Calculated properties

Calculations on the gas-phase dissociative ionization e⁻ + CI2 → CI + I⁺ + 2 e⁻ with ωB97M-V//ωB97X-D3(BJ) yield a thermodynamic energy threshold E_thr at 0 K of 12.32 eV.

With PBE0-D3(BJ)//ωB97X-D3(BJ), we obtain for the gas-phase dissociative ionization e⁻ + SiH(NEt2) → SiH⁺ + NEt2 + 2 e⁻ (remark: not checked against measurements) a thermodynamic energy threshold E_thr at 0 K of 11.97 eV.

Calculations on the gas-phase electron-impact dissociative ionization Mo(O)H2 + e⁻ → MoH2⁺ (rearranged) + O + 2e⁻ with B2GP-PLYP-D3(BJ)//ωB97X-D3(BJ) (remark: not checked against measurements) yield a thermodynamic energy threshold E_thr at 0 K of 13.60 eV.

Calculations on the dissociative attachment process e + NbOCl → O⁻ + NbCl in the gas phase with CCSD(T)//ωB97X-D3(BJ) (remark: not checked against measurements; some of this molecule's thresholds have a large triples correction) yield a thermodynamic energy threshold E_thr at 0 K of 6.28 eV.

With CCSD(T)//ωB97X-D3(BJ), we obtain for the gas-phase dissociative electron attachment e⁻ + PbF → Pb⁻ + F (remark: not checked against measurements) a thermodynamic energy threshold E_thr at 0 K of 3.58 eV.

Calculations on the gas-phase dissociative electron attachment e⁻ + c-C4H3F5 → C4H2F5⁻ (SMILES FC1[CH]C(F)(F)C1(F)F) + H (parent molecule: 1,1,2,2,3-pentafluorocyclobutane) with r2SCAN-D4//ωB97X-D3(BJ) (remark: not checked against measurements) yield a thermodynamic energy threshold E_thr at 0 K of 1.60 eV.

Calculations on the gas-phase dissociative electron attachment e⁻ + 1,3-C4H6 → CH2CHCCH2 + H⁻ (parent molecule: 1,3-butadiene) with ωB97M-V//ωB97X-D3(BJ) (remark: not checked against measurements) yield a thermodynamic energy threshold E_thr at 0 K of 3.44 eV.

Calculations on the gas-phase dissociative electron attachment e⁻ + Y(MeCp) → Y + MeCp⁻ with r2SCAN-D4//ωB97X-D3(BJ) (remark: not checked against measurements; a ground state's spin is unsure; an atom's spin-orbit lowering may be too small) yield a thermodynamic energy threshold E_thr at 0 K of 2.10 eV.

Calculations on the electron-impact fragmentation of CFCl2Br gas into the cation CCl2Br⁺ and the atomic anion F⁻ with r2SCAN-D4//ωB97X-D3(BJ) (remark: not checked against measurements) yield a thermodynamic energy threshold E_thr at 0 K of 9.00 eV.

With r2SCAN-D4//ωB97X-D3(BJ), we obtain for H⁺ fragment ion production via e⁻ + HCS → CS + H⁺ + 2e⁻ in the gas phase (remark: not checked against measurements) a thermodynamic energy threshold E_thr at 0 K of 16.02 eV.

With ωB97M-V//ωB97X-D3(BJ), we obtain for the electron-impact fragmentation of Si(NCO)2 gas into the positive ion Si(NCO)⁺ and the negative ion NCO⁻ (remark: not checked against measurements) a thermodynamic energy threshold E_thr at 0 K of 8.02 eV.

Calculations on the gas-phase dissociative ionization e⁻ + NHEt → MeCH=NH⁺ + H + 2 e⁻ (parent molecule: ethylaminyl radical) with ωB97M-V//ωB97X-D3(BJ) (remark: not checked against measurements) yield a thermodynamic energy threshold E_thr at 0 K of 10.50 eV.

Calculations on the dissociative attachment process e + MoF5(SH) → F⁻ + MoF4(SH) in the gas phase with B2GP-PLYP-D3(BJ)//ωB97X-D3(BJ) (remark: not checked against measurements) yield a thermodynamic energy threshold E_thr at 0 K of -0.22 eV.

With B2GP-PLYP-D3(BJ)//ωB97X-D3(BJ), we obtain for the gas-phase dissociative electron attachment e⁻ + B(iPr)Cl2 → BCl2⁻ + iPr (remark: not checked against measurements) a thermodynamic energy threshold E_thr at 0 K of 2.93 eV.

Calculations on the electron-impact fragmentation of WHF5 gas into the cation WHF4⁺ and the atomic anion F⁻ with r2SCAN-D4//ωB97X-D3(BJ) (remark: not checked against measurements) yield a thermodynamic energy threshold E_thr at 0 K of 10.07 eV.

With B2GP-PLYP-D3(BJ)//ωB97X-D3(BJ), we obtain for the gas-phase reaction e + Cu(NH2) → NH2⁺ + Cu + 2e (remark: not checked against measurements) a thermodynamic energy threshold E_thr at 0 K of 13.62 eV.